Computed values

DFT (LDA) gives ordered PbHf$_{0.5}$Zr$_{0.5}$O$_{3}$ in P4/mmm (at a pressure of 8 GPa) a relative volume change of -3.844 %.
DFT-PBEsol gives MnCoW$_{2}$O$_{8}$ in P2 (uniaxially strained by -0.75% along [001]) a length of lattice vector a of 4.641 angstrom, a b lattice parameter of 5.684 angstrom, a length of lattice vector c of 4.906 angstrom, a theoretical density of 7.821 g/cm3, an average nearest-neighbor distance ⟨d$_{NN}$⟩ of 1.892 angstrom and a distance from oxygen to the closest atom in its first coordination shell of 1.817 angstrom.
PET-OMat-S (machine-learned potential) predicts that VCr$_{3}$N$_{4}$ in Pmmm (remark: not the ground state) has a lowest zone-center optical phonon frequency (negative if imaginary) of -89.07 cm⁻¹.
PET-OMat-S (machine-learned potential) gives ordered Cd$_{0.25}$Zn$_{0.75}$S$_{0.75}$Se$_{0.25}$ in P3m1 (remark: without LO-TO splitting) a top zone-centre optical mode of 324 cm⁻¹.